Computed values

AlH(acac)/Pt(111) (acac: acetylacetonate) was studied in rev-vdW-DF2 (remark: this method missed its lab check; a pose with a barely broken bond is lower; some starts fell apart, so it may be short-lived), where its formation energy (against Al(s), CH4(g), H2O(g) and H2(g)) equals 1.60 eV.
a Ga dangling bond (backed by three N) near the interface of SiO2 on the polar faces of GaN (0.7 Å into the GaN from interface 1, the Ga face, (0001), of GaN against SiO2, total charge 0, reaction: among the atoms of Ga-Cl + H2O, a step that breaks Ga-O, Ga-O and Ga-Cl and forms Ga-Cl, Ga-O and Ga-O) was studied in r2SCAN+rVV10 (remark: one path at one site in one model; not checked against measurements), where its reaction energy (final less initial state) equals -0.36 eV.
The etch step (*NH)(*O)SiF2 + HF(g) + NH3(g) → (*NH)SiF3 + *OH + NH3(g) (HF breaking the Si-O back bond, with NH3 as the proton's relay; once the site has reacted with 1 HF) on amorphous Si₂N₂O surface with 1.7 NH₂/nm², 3.4 OH/nm² and 3.4 NH/nm² (at the Si that loses its 1.62 Å bond, starting from F at 1.58 and 1.60 Å, O at 1.62 Å and N at 1.68 Å, 1.18 nm² surface cell) was studied in RPBE//r2SCAN+rVV10 (remark: not checked against measurements; one patch of a glass that a learned potential made; one site of one small amorphous model; the surface is metastable, as it has a lower form), where its reaction energy (from the separated reactants to the separated products, at the best site found) equals -0.83 eV.
Within r2SCAN+rVV10//rev-vdW-DF2, the reaction Ir(Me-amd)(CO)2* → Ir(Me-amd)(CO)* + CO* on Ir(111) precovered with 7.4 Si per nm² (1.61 nm² cell, Me-amd: N,N'-dimethylacetamidinate) (remark: the same calculation in rev-vdW-DF2 missed its lab check on clean surfaces' barriers; the barrier may be far too high, as the path may not begin at the reactant's lowest pose; it binds differently on the clean surface) is found to have an energy of the transition state less that on the clean surface, both relative to the gas of 2.28 eV.
An aluminum atom occupying a titanium lattice site in rutile titanium dioxide (space group P4₂/mnm) (N↑ − N↓ equivalent to 2 μB at q = +1 and 1 μB at q = 0) was studied in DD-r2SCAN (remark: depends on the cell's size; from an extrapolated curve; such values missed their lab check), where its relaxation energy (charge +1, from the geometry of charge 0) equals 1.16 eV and its Huang Rhys factor (charge +1, from the geometry of charge 0) equals 35.
Within a collision-limit estimate on PBE0-D3(BJ), the gas-phase reaction MnCp(CO)2(CNMe) → MnCp(CO)(CNMe) + CO (CNMe: methyl isocyanide) (remark: not checked against measurements) is found to have a log10 of an upper bound on the high-pressure rate constant in s⁻¹ (200 °C) of -1.5 and a log10 of an upper bound on the high-pressure rate constant in s⁻¹ (300 °C) of 2.1.
Interstitial H (charge +1; 0.1 Å into the amorphous SiO2 from the interface; nearest its centre are H at 0.0 Å, N at 1.0 Å and Si at 2.3 Å) in a stack of SiO₂/4H-SiC(112̄0) structure after nitridation was studied in PBEsol on HSE06 geometries (remark: atoms' shifts narrowly missed their lab check; one small model of the interface), where its initial-state C 1s binding-energy shift caused by the defect (mean over 2 atoms 3.2 Å from the defect's centre) equals 0.55 eV and its initial-state Si 2p binding-energy shift caused by the defect (mean over 2 atoms 3.5 Å from the defect's centre) equals 0.42 eV.
The complex formed by a magnesium atom occupying a hafnium lattice site and a titanium atom occupying a hafnium lattice site in monoclinic hafnium oxide (space group P2₁/c) (charge state 0) was studied in r2SCAN (remark: such values missed their lab check, which had only other elements), where its initial-state Hf 4f binding-energy shift from the perfect crystal (one atom 4.0 Å from the defect's centre) equals -0.01 eV, its initial-state Hf 4f binding-energy shift from the perfect crystal (one atom 4.4 Å from the defect's centre) equals -0.14 eV and its initial-state Hf 4f binding-energy shift from the perfect crystal (one atom 5.1 Å from the defect's centre) equals 0.37 eV.
Within r2SCAN, a single Ir atom inserted into an amorphous SiCN:H network with 21 at.% H (charge state +2, averaged over the lowest-energy site in each cell) (remark: the glass is a bond-switching model; the guest binds to a flaw of the glass in some cells; an electronic state is unsure) is found to have a Bader charge of Ir of -0.80 e and a net spin moment of 1 μB.
Within HISS, the complex formed by an aluminum atom occupying a silicon lattice site and antisite silicon on the nitrogen sublattice in beta-silicon nitride (nitrogen site having 3 silicon neighbours, mean distance 1.73 Å, excess of spin-up over spin-down worth 1 μB at charge +3 and 0 μB at charge +2, charge +3 relaxed to a metastable form) (remark: it has rearranged away from the named sites; one charge is never the lowest (negative U); such barriers missed their lab check, and real ones can be far lower) is found to have a classical capture barrier from the configuration-coordinate curves (hole capture at charge +2) of 0.09 eV and a Marcus capture barrier (hole capture at charge +2) of 0.09 eV.
Within RPBE, AlAs (aluminum arsenide) (space group F4̄3m) (shear plane (001), shear direction [110], remaining stresses zero) (remark: the same calculation in r2SCAN missed its lab check) is found to have an ideal shear strength (first peak of the true stress) of 10.9 GPa.
Within LDA on r2SCAN+rVV10 geometries, an isolated AlN(101̄0) slab of 6 cation planes built from the P6_3mc wurtzite phase (p(3×2), clean surfaces, 1 Ga on Al sites per 92 Å², dopants in the top cation layer) (remark: the same calculation in r2SCAN+rVV10 missed its lab check) is found to have a segregation energy from the film's middle (negative if favorable) of -0.329 eV per Ga.
Within r2SCAN, ZnO (wurtzite), Zr content 2.08% of cation sites, compensating cation vacancies 2.08% of cation sites (fully relaxed, one Zn₄₆ZrO₄₈ SQS, lowest unconstrained polarization switching pathway found for 48 f.u.) (remark: not checked against measurements) is found to have a switching barrier of 50.1 meV per formula unit.
A Ga atom (bonded to 3 N at 1.89 to 1.90 Å; 2.1 Å from the defect's centre; 0.9 Å into the GaN from the interface at the Ga face (0001) of GaN) at an N vacancy with added H (charge +2; 1.4 Å into the GaN from the interface at the Ga face (0001) of GaN) in a stack of pseudomorphic Al₀.₂₅Ga₀.₇₅N/GaN(0001) was studied in PBEsol ΔSCF on HSE06 geometries (remark: atoms' shifts narrowly missed their lab check; one small model of the interface; the alloy is an ordered stand-in; the passivant doesn't stay bonded at the defect), where its core-level Ga 2p binding-energy shift (relative to the mean line inside the GaN without the defect) equals 1.27 eV, its initial-state part of the Ga 2p shift (relative to the mean line inside the GaN without the defect) equals 1.47 eV and its final-state (screening) part of the Ga 2p shift (relative to the mean line inside the GaN without the defect) equals -0.20 eV.
atomic Cl adsorbed on Si-terminated C54-TiSi2(111) precovered with 1.7 C6H6 per nm² (supercell area of 1.82 nm²) was studied in r2SCAN+rVV10//rev-vdW-DF2 (remark: the same calculation in rev-vdW-DF2 missed its lab check on clean surfaces; the clean surface's cell may differ in width), where its change in adsorption energy from the clean surface (positive if weaker) equals -0.06 eV.
the Si–H bond-breaking reaction of Si(SiH₃)₃–H, a cluster model for Si, with F⁻(aq) (+1 explicit H2O, [etchant] = 1 M, associative route) was studied in B3LYP-D4/C-PCM (remark: this method missed its lab check; with so few waters the barrier may be far off), where its Gibbs energy rise at 25 °C (between the two points that set ωB97M-V's barrier) equals 89.9 kJ/mol.